DFT results

With rev-vdW-DF2, we obtain for tetragonal ZrTi$_{3}$Se$_{8}$ (P$\bar{4}$m2) (under biaxial strain of +1% in the (100) plane) a density of states within about 0.4 eV of the Fermi level of 0.423 states/eV per atom. Calculations on monoclinic Mo$_{2}$Re$_{2}$S$_{5}$Se$_{3}$ (Pm) with optB88-vdW yield a density of states within about 0.4 eV of the Fermi level of 0.434 states/eV per atom. With PBE, we obtain for orthorhombic Ta$_{3}$VS$_{10}$ (Pmm2) a density of states within about 0.4 eV of the Fermi level of 0.462 states/eV per atom. With PBEsol, we obtain for WMoTe4 (P21/m) (-1.6% biaxial strain in the (001) plane) a density of states within about 0.4 eV of the Fermi level of 0.321 states/eV per atom. With PBEsol, we obtain for WFeCu2Sb2 (P4mm) (remark: doubtful: the average over energy may be far from the value at the Fermi level itself, and can even change the other way) a density of states within about 0.4 eV of the Fermi level of 0.722 states/eV per atom. With PBE, we obtain for PtNiSi2 (Pmc21) a density of states within about 0.4 eV of the Fermi level of 0.264 states/eV per atom. With LAK, we obtain for trigonal CrSi$_{4}$NbN$_{6}$ (P$\bar{3}$m1) a density of states within about 0.4 eV of the Fermi level of 0.221 states/eV per atom, a spin polarisation near the Fermi level of -8.66 % and a largest spin moment on one atom of 4.201 μB. Calculations on Hf3SiNb2N6 (P-3m1) with PBE yield a density of states within about 0.4 eV of the Fermi level of 0.335 states/eV per atom. Calculations on TaW2MoSe8 (Pmm2) (-1% biaxial strain in the (010) plane) with PBE+D3(BJ) yield a density of states within about 0.4 eV of the Fermi level of 0.266 states/eV per atom, an energy relative to the unstrained cell of 3.007 meV/atom and a mean in-plane stress, positive in tension of -2.335 GPa. With PBEsol, we obtain for orthorhombic Ti$_{3}$VO$_{8}$ (Cmmm) (under biaxial strain of +1.2% in the (100) plane) (remark: doubtful: the average over energy may be far from the value at the Fermi level itself, and can even change the other way) a density of states within about 0.4 eV of the Fermi level of 0.290 states/eV per atom and a spin polarisation near the Fermi level of 84.87 %. Calculations on trigonal WMo$_{2}$N$_{3}$ (P$\bar{3}$m1) (under biaxial strain of +3% in the (0001) plane) with PBEsol yield a density of states within about 0.4 eV of the Fermi level of 0.465 states/eV per atom, an energy relative to the unstrained cell of 36.81 meV/atom and a mean in-plane stress, positive in tension of 18.83 GPa. Calculations on tetragonal Sr$_{3}$CuFe$_{2}$O$_{6}$ (P4/mmm) (+2.25% [100] uniaxial strain) with PBEsol yield a density of states within about 0.4 eV of the Fermi level of 0.429 states/eV per atom, a spin polarisation near the Fermi level of -66.62 % and a largest spin moment on one atom of 3.085 μB. With PBE, we obtain for orthorhombic TiRuNi$_{2}$Si$_{8}$ (Cmmm) (at 4 GPa) a density of states within about 0.4 eV of the Fermi level of 0.309 states/eV per atom. Calculations on trigonal TaWSe$_{4}$ (P$\bar{3}$m1) (under biaxial strain of +0.5% in the (0001) plane) with LDA yield a density of states within about 0.4 eV of the Fermi level of 0.362 states/eV per atom. Calculations on trigonal Na$_{2}$PF (P3) (+1.5% [0001] uniaxial strain) with AM05 yield a density of states within about 0.4 eV of the Fermi level of 0.388 states/eV per atom. With PBE+D3(BJ), we obtain for Ta3NbS7Se (P3m1) (-1.5% biaxial strain in the (0001) plane) (remark: doubtful) a density of states within about 0.4 eV of the Fermi level of 0.639 states/eV per atom. Calculations on cubic NiS (Fm$\bar{3}$m) (+4.5% strain along the [111] axis, no transverse cell relaxation) with LDA yield a density of states within about 0.4 eV of the Fermi level of 0.832 states/eV per atom and a largest spin moment on one atom of 0.000 μB. As measured, unstrained NiS (B8 (NiAs type), P63/mmc) has an ordered moment of 1.5 μB (for Ni, at 0 K). Calculations on half-Heusler LuPtBi with PBE yield a density of states within about 0.4 eV of the Fermi level of 0.088 states/eV per atom. With PBE, we obtain for hexagonal Ti$_{12}$In$_{2}$TlSn (P$\bar{6}$m2) a density of states within about 0.4 eV of the Fermi level of 1.181 states/eV per atom. Calculations on monoclinic Sn$_{2}$Si$_{4}$C$_{3}$Ge$_{3}$ (Cm) (under biaxial strain of -2.4% in the (010) plane) with SCAN yield a density of states within about 0.4 eV of the Fermi level of 0.090 states/eV per atom. Calculations on BaZrCo2Zn8 (P-6m2) (spins ferromagnetic) with PBE yield a density of states within about 0.4 eV of the Fermi level of 0.746 states/eV per atom, a spin polarisation near the Fermi level of -22.63 % and a largest spin moment on one atom of 0.925 μB. With RPBE, we obtain for hexagonal NbW$_{3}$S$_{8}$ (P$\bar{6}$m2) (+2% [0001] uniaxial strain) a density of states within about 0.4 eV of the Fermi level of 0.189 states/eV per atom. With r2SCAN+rVV10, we obtain for hexagonal WN (P6$_{3}$mc) a density of states within about 0.4 eV of the Fermi level of 0.372 states/eV per atom. With PBE, we obtain for Hf3Ti4N7 (Immm) (+3.6% shear strain between [100] and [010]) a density of states within about 0.4 eV of the Fermi level of 0.389 states/eV per atom, an energy relative to the unstrained cell of 6.265 meV/atom and a shear stress of 5.246 GPa. Calculations on monoclinic CSi$_{7}$ (Pm) with PBE yield a density of states within about 0.4 eV of the Fermi level of 0.058 states/eV per atom. Calculations on monoclinic Ta$_{3}$Nb$_{4}$N$_{7}$ (C2/m) (at 6 GPa) with LDA yield a density of states within about 0.4 eV of the Fermi level of 0.372 states/eV per atom. With PBE, we obtain for trigonal Nb$_{5}$MoC$_{3}$B$_{3}$ (P3m1) a density of states within about 0.4 eV of the Fermi level of 0.445 states/eV per atom. Calculations on trigonal Ti$_{3}$Nb$_{3}$Al$_{2}$C$_{4}$ (P$\bar{3}$m1) with r2SCAN yield a density of states within about 0.4 eV of the Fermi level of 0.309 states/eV per atom. Calculations on NbSe2 (I41/a) with r2SCAN yield a density of states within about 0.4 eV of the Fermi level of 0.363 states/eV per atom. Calculations on monoclinic Ga$_{3}$P$_{2}$Sb (P2/m) with LDA (VWN) yield a density of states within about 0.4 eV of the Fermi level of 0.480 states/eV per atom. Calculations on Mn4Ni3Pd (Im-3m) with PBE yield a density of states within about 0.4 eV of the Fermi level of 0.700 states/eV per atom and a largest spin moment on one atom of 3.822 μB. With PBE+D3(BJ), we obtain for rhombohedral Ta$_{4}$SnSe$_{10}$ (R3m) (under biaxial strain of -1.2% in the (0001) plane) (remark: doubtful) a density of states within about 0.4 eV of the Fermi level of 0.632 states/eV per atom.